First-principles data

With optB88-vdW, we obtain for Y2Pt3Cu(10-10) surface (space group P63/mmc, hexagonal) (t_film = 4.7 Å) a mean density of states in a window of roughly ±0.2 eV centred on E_F of 0.704 states/eV per atom. Calculations on HfCoPt2(100) surface (space group I4/mmm, tetragonal) (t_film = 5.8 Å) with r2SCAN meta-GGA yield a mean density of states in a window of roughly ±0.2 eV centred on E_F of 0.802 states/eV per atom, a spin polarization near E_F of -20.56 % and a maximum spin magnetic moment on a single atom of 1.963 Bohr magnetons. With SOGGA, we obtain for NbAu2(001) surface (space group Cmcm, orthorhombic) (t_film = 4.8 Å) a mean density of states in a window of roughly ±0.2 eV centred on E_F of 0.423 states/eV per atom. With r²SCAN+D3(BJ)-ATM, we obtain for YRhPdZn(110) surface (space group F-43m, cubic) (t_film = 9.1 Å) (remark: doubtful) a mean density of states in a window of roughly ±0.2 eV centred on E_F of 0.452 states/eV per atom. Calculations on AgCu7 (space group P4/mmm) with HSE06 hybrid DFT yield a mean density of states in a window of roughly ±0.2 eV centred on E_F of 0.229 states/eV per atom. With r2SCAN meta-GGA, we obtain for the (0001) surface of Co2AlGe2 (space group P-3m1) (4.7 Å film) a mean density of states in a window of roughly ±0.2 eV centred on E_F of 0.460 states/eV per atom. Calculations on the (001) surface of Y4Ga2N (space group I4/mmm) (14.8 Å film) with r2SCAN meta-GGA yield a mean density of states in a window of roughly ±0.2 eV centred on E_F of 0.496 states/eV per atom. With HSE06 hybrid DFT, we obtain for Hf4C2AsTe(11-20) surface (space group P-6m2, hexagonal) (t_film = 5.1 Å) a mean density of states in a window of roughly ±0.2 eV centred on E_F of 0.477 states/eV per atom. With r2SCAN meta-GGA, we obtain for Sb3Te2Se2(010) surface (space group C2/m, monoclinic) (t_film = 10.7 Å) a mean density of states in a window of roughly ±0.2 eV centred on E_F of 0.267 states/eV per atom. Calculations on ZrCu2Zn(110) surface (space group Fm-3m, cubic) (t_film = 4.3 Å) with DFT (PBEsol) (remark: doubtful) yield a mean density of states in a window of roughly ±0.2 eV centred on E_F of 0.690 states/eV per atom. Calculations on the (110) surface of YHf4Co5 (space group P4/mmm) (8.9 Å film) with DFT (PBEsol) yield a mean density of states in a window of roughly ±0.2 eV centred on E_F of 0.671 states/eV per atom and a maximum spin magnetic moment on a single atom of 0.000 Bohr magnetons. With DFT (PBEsol), we obtain for Rh3NiAl6(11-20) surface (space group P3m1, trigonal) (t_film = 6.2 Å) a mean density of states in a window of roughly ±0.2 eV centred on E_F of 0.545 states/eV per atom. Calculations on Au5Zn2Al2(010) surface (space group C2/m, monoclinic) (t_film = 8.7 Å) with GAM yield a mean density of states in a window of roughly ±0.2 eV centred on E_F of 0.338 states/eV per atom. Calculations on the (001) surface of Co5Pt2 (space group C2/m) (11.4 Å film) with DFT (PBEsol) yield a mean density of states in a window of roughly ±0.2 eV centred on E_F of 1.106 states/eV per atom, a spin polarization near E_F of -72.01 % and a maximum spin magnetic moment on a single atom of 2.023 Bohr magnetons. Calculations on the (100) surface of Ba6Mg5Ag (space group Cmmm) (9.0 Å film) with HISS yield a mean density of states in a window of roughly ±0.2 eV centred on E_F of 0.967 states/eV per atom. Calculations on BaIrP(001) surface (space group Cmce, orthorhombic) (t_film = 11.5 Å) with DFT (PBEsol) yield a mean density of states in a window of roughly ±0.2 eV centred on E_F of 0.939 states/eV per atom.